DFT results

According to PBEsol ΔSCF on r2SCAN+rVV10 geometries, a Si atom (in SiH3; bonded to 3 H, and to O of the surface) of the adsorbed product of the step O-H* + Si2H6 → O-SiH3* + SiH4 on amorphous SiO2 with 4.1 OH per nm² (coverage 0.69 per nm²) (remark: not checked against measurements; one small patch, and a learned potential made the glass; the surface is metastable, as it has a lower form; the product may have lower forms) has a Si 2p3/2 BE shift (reference: Si attached to Si and 3 H in Si2H6 vapor) of 0.64 eV.
At the DFT-r2SCAN level, an O atom (bonded to 1 In, 1 Ga and 1 Zn; 3.17 Å from the defect) at an O vacancy holding two H (charge +2; as one H on metal and a hydroxyl; the missing O was bonded to 2 In and 1 Zn; nearest metals In at 1.9 Å, Zn at 2.3 Å, In at 2.6 Å, Ga at 2.9 Å and Ga at 3.3 Å) in a-InGaZnO (In:Ga:Zn = 3:2:1) (remark: not checked against measurements; a learned potential made the glass; without the cell's charged background, about 0.2 eV higher per unit of positive charge; with the core hole its sign may differ) shows an O 1s BE shift (initial state only) vs. mean O BE of the defect-free film of -0.20 eV and an initial-state O 1s core-level shift (CLS) from the same atom's binding energy in the pristine structure of 0.20 eV.